Simulation summary

An atomically thin sheet of tin tungsten molybdenum sulfide Sn₂WMo₂S₁₀ (#8) (number of layers: 1) was studied in HSE06+D3, where its energy of cleavage equals 0.29 J m⁻².